Computed values

## tetragonal Ga11 Ti4 Zn1 (space group P4mm), hafnium substituting for titanium (Hf_Ti) (site 2 of 4), with 25% hafnium
r2SCAN meta-GGA results
electronic DOS in a window of about ±0.4 eV centered on the Fermi energy: 0.271 states/eV per atom

## orthorhombic Cs1 K5 S6 (space group Amm2)
DFT (PBEsol) results
ΔE_mix vs. P-62m KS and P-62m CsS: 5.98 meV atom⁻¹

## tetragonal Al3 Au1 Y4 (space group P4/mmm), neutral missing yttrium atom (V_Y) (14-fold site), simulation box of 32 atoms
DFT (PBEsol) results
electronic DOS in a window of about ±0.4 eV centered on the Fermi energy: 0.565 states/eV per atom

## tetragonal La1 Pd4 Sn2 (space group P42/mnm), (100) facet, slab thickness = 8.0 Å
MACE-MPA-0 (machine-learned potential) results
surface formation energy: 0.89 J/m^2

## triclinic Nb1 Pd8 Ti2 (space group P-1)
HSE06 hybrid DFT results
electronic DOS in a window of about ±0.4 eV centered on the Fermi energy: 0.399 states/eV per atom

## MgZrPdCu (space group F-43m), (110) surface, 6.8 Å film
r2SCAN+SOC results
remark: doubtful: it includes the strain energy of another functional's geometry
surface formation energy: 1.46 J/m^2

## orthorhombic Ni1 Sc6 Zn5 (space group Cmmm), (010) facet, slab thickness = 13.9 Å
r2SCAN meta-GGA results
calculated bandgap energy: 0.00 eV

## tetragonal Pt2 Sc1 Si2 (space group P4/nmm), antimony substituting for silicon (Sb_Si) (4-fold site), substituted fraction x = 1/16
SevenNet-l3i5 (machine-learned potential) results
substitution energy: 0.78 eV

## orthorhombic Ag3 Cd6 Sr1 Zn1 (space group Amm2)
r2SCAN meta-GGA results
volume per atom: 22.0 Å^3/atom

## tetragonal Co3 Cu1 Pt4 (space group P4/mmm)
MACE-MPA-0 (machine-learned potential) results
B0: 221 GPa

## monoclinic Al1 B2 Ga1 P4 (space group Cm)
r2SCAN meta-GGA results
minimum interatomic distance: 1.976 Å

## orthorhombic Au2 Ba1 S2 Se2 Si1 (space group P21212)
r2SCAN meta-GGA results
hole effective mass mh* harmonically averaged over directions: 0.495 mₑ
median photon energy of the optical transitions: 5.552 eV

## tetragonal Ge2 Rh1 Y1 Zn1 (space group I-4m2), (100) facet, slab thickness = 8.0 Å
AM05 results
electron work function: 3.41 eV

## orthorhombic Mo2 Ta1 W1 (space group Immm), (010) facet, slab thickness = 9.0 Å
rMS-RPBEl results
calculated bandgap energy: 0.00 eV

## tetragonal Mg2 S4 Se1 Zn3 (space group I-4m2), (100) facet, slab thickness = 7.8 Å
HSE12 results
calculated bandgap energy: 3.83 eV

## rhombohedral Ga1 Mg2 O6 Pt1 (space group R3), neutral missing oxygen atom (V_O) (site 2 of 2), simulation box of 40 atoms
DFT (PBEsol) results
electronic DOS in a window of about ±0.4 eV centered on the Fermi energy: 0.397 states/eV per atom

## orthorhombic Br1 I1 Pb1 (space group Pnma), (100) facet, slab thickness = 8.7 Å
DFT (PBEsol) results
CBM depth below vacuum: 3.18 eV

## hexagonal P1 Pt1 Y1 (space group P-6m2)
r2SCAN meta-GGA results
formation energy: -1.53 eV atom⁻¹

## Hf1 Nb2 Se6, tantalum substituting for niobium (Ta_Nb) in a sheet, substituted fraction x = 1/6
r2SCAN meta-GGA results
lattice parameter a: 3.618 Å
lattice constant b: 18.83 Å
change in the in-plane area per atom: 0.908 %

## monoclinic S3 Ta1 Te1 W1 (space group Cm), ultrathin sheet, 2L
r2SCAN+D3(BJ) results
⟨dNN⟩: 2.474 Å
z_max − z_min of the atomic positions: 10.21 Å
average spacing between neighboring layers: 6.605 Å

## Y2Au2Bi (space group P4/mbm), (100) surface, 11.8 Å film
PET-OMat-S (machine-learned potential) results
surface formation energy: 0.88 J/m^2

## Ti2CoZn (space group P4/mmm), (110) surface, 10.6 Å film
SOGGA results
calculated bandgap energy: 0.00 eV

## tetragonal Br2 Cs4 O1 (space group I4/mmm)
HSE06 hybrid DFT results
calculated bandgap energy: 1.75 eV

## trigonal Hf2 Se4 Ta1 Te2 (space group P3m1)
r2SCAN+D3(BJ) results
lattice parameter a: 3.733 Å
c: 19.28 Å